Simulation summary

crystal & symmetry & functional & Zr quadrupolar coupling magnitude [MHz] & max. NQR freq. (Zr) [MHz] & oxygen electric field gradient (Vzz) [×10²¹ V/m²] & EFG asymmetry parameter η at the O site & O quadrupolar coupling magnitude [MHz] & max. NQR freq. (O) [MHz] \\
\hline
CaZrO3 (calcium zirconate) & R-3c & r²SCAN & 13.4 & 4.03 & 1.77 & 0.27 & 1.10 & 0.324 \\